DFT results

crystal; space group; method; V/N [Å³ per atom]
Rh2ZnB2; No. 139; hybrid DFT (HSE06); 10.8
ordered MoGe0.5Sn0.5; No. 166; hybrid DFT (HSE06); 21.7